vdW-DF2 gives TiW$_2$Mn (No. 129) a density of states N(E) averaged over approximately E$_F$ ± 0.4 eV of 0.615 states/eV per atom.